With r2SCAN+rVV10, we obtain for Fe2TaTe3 in P2_1/m, monoclinic a phonon free energy at 50 K of 26 meV per atom, a phonon free energy at 100 K of 21 meV per atom, a phonon free energy at 200 K of -2 meV per atom, a phonon free energy at 298 K of -37 meV per atom, a phonon free energy at 600 K of -185 meV per atom and a phonon free energy at 1000 K of -441 meV per atom.
Calculations on SrCaMgSi2O7 in P2_1, monoclinic with r2SCAN yield a phonon free energy at 50 K of 81 meV per atom, a phonon free energy at 100 K of 79 meV per atom, a phonon free energy at 200 K of 71 meV per atom, a phonon free energy at 298 K of 55 meV per atom, a phonon free energy at 600 K of -25 meV per atom and a phonon free energy at 1000 K of -185 meV per atom.
With r2SCAN+U, we obtain for BiMn2O2(PO4) in Pnma, orthorhombic a phonon free energy at 50 K of 71 meV per atom, a phonon free energy at 100 K of 69 meV per atom, a phonon free energy at 200 K of 58 meV per atom, a phonon free energy at 298 K of 39 meV per atom, a phonon free energy at 600 K of -53 meV per atom and a phonon free energy at 1000 K of -229 meV per atom.
With r2SCAN, we obtain for CsLiF2 in C2/c a phonon free energy at 50 K of 43 meV per atom, a phonon free energy at 100 K of 39 meV per atom, a phonon free energy at 200 K of 20 meV per atom, a phonon free energy at 298 K of -8 meV per atom, a phonon free energy at 600 K of -134 meV per atom and a phonon free energy at 1000 K of -359 meV per atom.